{"compound": "SrNbOsGa", "space_group": "F-43m", "method": "HSE", "calculated electronic band gap [eV]": 0.9}